amorphous indium-gallium oxide (1:2 In:Ga), O atom (bonded to 3 In and 1 Ga; 2.95 Å from the defect) at an O vacancy holding one H (charge +1; as H on metal; the missing O was bonded to 1 In and 2 Ga; nearest metals Ga at 1.9 Å, In at 2.3 Å, Ga at 2.5 Å, Ga at 2.8 Å and Ga at 3.5 Å); DFT-r2SCAN (remark: such values missed their lab check; a learned potential made the glass); oxygen-17 quadrupolar coupling C_Q: 1.53 MHz; η_Q: 0.87
amorphous gallium-zinc oxide (1:1 Ga:Zn), O atom (bonded to 4 Zn; 3.50 Å from the defect) at interstitial H (charge -1; as a hydroxyl; nearest metals Zn at 2.6 Å, Ga at 2.6 Å, Zn at 2.7 Å, Zn at 2.8 Å and Ga at 2.9 Å); HSE06 on r²SCAN geometries (remark: such values missed their lab check; a learned potential made the glass; metals trap two of the electrons); oxygen-17 quadrupolar coupling C_Q: -0.74 MHz
amorphous oxide with a metal composition of In:Ga:Zn = 2:3:1, O atom (bonded to 1 In and 2 Ga; to 2 In and 2 Ga without the defect; 3.19 Å from the defect) at an O vacancy (charge +2; the missing O was bonded to 3 In; nearest metals In at 2.2 Å, In at 2.4 Å, In at 2.7 Å, Ga at 2.8 Å and Zn at 3.3 Å); HSE06 on r²SCAN geometries (remark: such values missed their lab check; a learned potential made the glass); oxygen-17 quadrupolar coupling C_Q: 4.86 MHz
amorphous gallium-zinc oxide (2:1 Ga:Zn), O atom (bonded to 3 Ga; 2.47 Å from the defect) at interstitial H (charge -1; as a hydroxyl; nearest metals Ga at 2.4 Å, Zn at 2.5 Å, Zn at 3.1 Å, Ga at 3.1 Å and Zn at 3.2 Å); HSE06 on r²SCAN geometries (remark: such values missed their lab check; a learned potential made the glass; it may ionize in a larger cell; metals trap two of the electrons); oxygen-17 quadrupolar coupling C_Q: 6.06 MHz
amorphous oxide with a metal composition of In:Ga:Zn = 1:4:1, O atom (bonded to 3 Ga; 2.95 Å from the defect) at interstitial H (charge +1; as a hydroxyl; nearest metals Ga at 2.4 Å, Ga at 2.4 Å, Ga at 2.8 Å, Zn at 2.9 Å and Ga at 3.0 Å); LAK on r²SCAN geometries (remark: such values missed their lab check; a learned potential made the glass); oxygen-17 quadrupolar coupling C_Q: 6.33 MHz
amorphous Ga-Zn oxide (Ga:Zn = 5:1), O atom (of a hydroxyl; neighbours Ga at 1.97 Å (which has 4 O), Ga at 2.22 Å (5 O), Zn at 2.22 Å (5 O); H at 0.972 Å; 0.97 Å from the defect) at interstitial H (charge -1; as a hydroxyl; nearest metals Ga at 2.2 Å, Zn at 2.5 Å, Ga at 2.5 Å, Ga at 2.7 Å and Ga at 3.1 Å); LAK on r²SCAN geometries (remark: such values missed their lab check; a learned potential made the glass; metals trap two of the electrons; includes a lasting rearrangement of the glass; the sign means little, as η is near 1); oxygen-17 quadrupolar coupling C_Q: -5.24 MHz; η_Q: 0.89
amorphous indium-gallium oxide (1:5 In:Ga), O atom (bonded to 3 Ga at 1.87 to 1.99 Å), defect-free, quenched sample 5; HSE06 on r²SCAN geometries (remark: such values missed their lab check; a learned potential made the glass); oxygen-17 quadrupolar coupling C_Q: 5.12 MHz
amorphous indium-gallium oxide (2:1 In:Ga), O atom (bonded to 2 In and 2 Ga; 2.29 Å from the defect) at an O vacancy (charge +2; the missing O was bonded to 1 In and 2 Ga; nearest metals Ga at 2.1 Å, In at 2.2 Å, Ga at 2.6 Å, Ga at 2.8 Å and In at 3.6 Å); DFT-r2SCAN (remark: such values missed their lab check; a learned potential made the glass; includes a lasting rearrangement of the glass); oxygen-17 quadrupolar coupling C_Q: -2.95 MHz; η_Q: 0.44